Crystal; Space group; Functional; Remark; Result
NiY₆Te₂; P6̄2m, #189; DFT-PBE; -; "density 5.84 g/cm³; energy above competing phases 7 meV/atom; cohesive energy 4.58 eV/atom; states at Fermi level 1.26 per eV per atom"
CuF3; R-3; r2SCAN+rVV10; the magnetic order is undecided; magnetic moment 0.50 μB/atom
TaAgCl₇; P1̄, #2; r2SCAN+rVV10; -; volume 25.4 Å³/atom
Ni₂Fe₂H; P4/mmm, #123; DFT-PBE; -; "largest atomic moment 2.85 μB; magnetisation 1.55 T; size of the spin polarisation at Fermi level 52 %; lead of parallel spins over the best other order 52 meV per magnetic atom"